AlP (F-43m), Si_P at the (111) intrinsic stacking fault, charge -1, relative to its site in the bulk on the polar fault's lower-energy side by PBEsol on rescaled r2SCAN geometries (VASP) (remark: not checked against measurements; uncertain by about 0.005 eV from the potential step across the fault) => segregation energy E_seg (negative if favourable) in locally hexagonal stacking, 0.4 Å from the fault centre on the anion-face side 0.012 eV, E_seg (hexagonal stacking, 2.8 Å from the fault midplane toward the cation face) 0.050 eV, relative energy of the site in a cubic-stacked layer 3.6 Å from the fault centre towards the anion-terminated face -0.010 eV
CHOH* → HCO* + H* on Cu(111) by harmonic transition-state theory on r2SCAN+rVV10//rev-vdW-DF2 (remark: the same calculation in rev-vdW-DF2 missed its lab check on barriers) => log10 of the rate constant of the forward reaction in s⁻¹ at 200 °C 7.4, log10 of the rate constant of the forward reaction in s⁻¹ at 300 °C 8.4, log10 of the rate constant of the forward reaction in s⁻¹ at 400 °C 9.1, log10 of the site-normalized backward rate constant in s⁻¹ at unit coverages, 300 °C 4.2
gas-phase reaction HfCp(OiPr)3 → HfCpH(OiPr)2 + Me2CO by r2SCAN-D4//PBE0-D3(BJ) (remark: not checked against measurements) => ΔrH(298 K) 202.4 kJ mol⁻¹
gaseous MoO2I2, name: diiododioxomolybdenum by ωB97M-V//ωB97X-D3(BJ) (remark: not checked against measurements; unsure, as CCSD(T) disagrees; probably a little low, as the bonds to iodine come out too short) => negative-ion vertical detachment energy 3.39 eV
electron-impact ion-pair formation from gas-phase SeF2 giving SeF⁺ and F⁻ by ωB97M-V//ωB97X-D3(BJ) (remark: not checked against measurements) => Eth (thermochemical, 0 K) 10.00 eV
SiOCH, modeled as methylated amorphous SiO2 with 2.8 Si-CH3 and 1.4 OH per nm², reaction RuCpEt(CO)2 → Ru(C5H5)Et(CO)* + CO (RuCpEt(CO)2 = dicarbonyl(cyclopentadienyl)(ethyl)ruthenium) at a full inhibitor layer of bis(dimethylamino)dimethylsilane (bound by SiMe2(NMe2)2 + H* → SiC4H12N* + C2H7N; 0.7 per nm²), 1.45 nm² cell by optB88-vdW//r2SCAN+rVV10 (remark: not checked against measurements; one patch of a glass that a learned potential made; the slab may have a lower form) => ΔE_rxn (separated reactants → adsorbed products) 1.64 eV, reaction energy from the separated reactants to the separated products 1.68 eV
amorphous In-Zn oxide (In:Zn = 1:1), In atom (bonded to 5 O at 2.00 to 2.30 Å), defect-free, quenched sample 1 by HSE06 on r2SCAN geometries (remark: such values missed their lab check, which had only other elements; a learned potential made the glass) => C_Q(¹¹⁵In) -310 MHz
ZrAl (Cmcm), Al(i) by r2SCAN + transition-state theory with r2SCAN vibrations (remark: this method missed its lab check on diffusion in compounds) => log10 Dd ∥ c (defect diffusivity in cm²/s, T = 300 °C) -13.6
*CH3C → *CH3 + *C on δ-Ni2Si(100) (Ni-terminated, cell axes b < a < c) by harmonic transition-state theory on RPBE//rev-vdW-DF2 => log10 of the rate constant of the forward reaction in s⁻¹ at 200 °C 1.2, log10 of the rate constant of the forward reaction in s⁻¹ at 300 °C 3.4, log10 of the rate constant of the forward reaction in s⁻¹ at 400 °C 5.0, log10 of the site-normalized backward rate constant in s⁻¹ at unit coverages, 300 °C 9.2
electron-attachment-induced fragmentation of vapor-phase TiBr3 into TiBr2⁻ and neutral Br by PBE0-D3(BJ)//ωB97X-D3(BJ) (remark: not checked against measurements; a ground state's spin is unsure) => Eth (thermochemical, 0 K) 2.27 eV
O + Zn system (two neutral atoms in free space), lowest electronic state found, relative to the separate atoms by scalar-relativistic PBE0 (remark: not checked against measurements) => interaction energy at a separation of 0.4 Å 925.8 eV, interaction energy at a separation of 0.45 Å 645.5 eV, interaction energy at a separation of 0.5 Å 459.8 eV, interaction energy at a separation of 0.6 Å 248.2 eV, interaction energy at a separation of 0.7 Å 142.9 eV, interaction energy at a separation of 0.8 Å 85.09 eV
Rh-terminated CsCl-type RhAl(111) with a flat, clean surface, primitive surface cell by r2SCAN (remark: not checked against measurements) => interband reflection fraction for electrons 0.05
a-GaZnO (Ga:Zn = 1:5), O atom (neighbours Ga at 1.85 Å (which has 4 O), Zn at 1.97 Å (4 O), Zn at 2.00 Å (3 O), Zn at 2.41 Å (5 O); 3.09 Å from the defect) at an O vacancy (charge +1; the missing O was bonded to 4 Zn; nearest metals Zn at 1.5 Å, Zn at 2.0 Å, Zn at 2.0 Å, Zn at 2.9 Å and Zn at 3.5 Å) by LAK on r2SCAN geometries (remark: not checked against measurements; a learned potential made the glass; this form is never the stable one in HSE06) => Fermi contact coupling A_iso of ¹⁷O -19.2 MHz, principal ¹⁷O HFCC (smallest in magnitude) -12.1 MHz, ¹⁷O hyperfine coupling Ayy (intermediate-magnitude principal value) -12.2 MHz, largest-magnitude ¹⁷O A-tensor principal component -33.3 MHz
ZrO2 with the monoclinic P21/c structure and 12.5% cationic substitution by Ti, clamped to the polar phase's (111) plane at -2% biaxial strain, in its own lowest orientation, one quasi-random Zr28Ti4O64 cell by r2SCAN+rVV10 (remark: not checked against measurements; the monoclinic phase is strongly distorted) => short lattice constant of the pseudocubic cell 5.036 angstrom, intermediate edge length of the pseudocubic cell 5.132 angstrom, longest edge of the pseudocubic cell 5.344 angstrom
O_i at the (10-12) twin boundary in WC-type TaN, one solute atom per 0.69 nm² by PBEsol (remark: not checked against measurements) => Rice-Wang change in work of separation per solute atom, solute at its most stable site on either fracture surface (negative if embrittling) -2.46 eV
gas-phase reaction SbCl2(SH) → SbCl2 + SH by PBE0-D3(BJ) (remark: not checked against measurements) => bond dissociation enthalpy at 298 K 255.1 kJ mol⁻¹, entropy of reaction at 298 K and 1 bar 146 J/(mol K)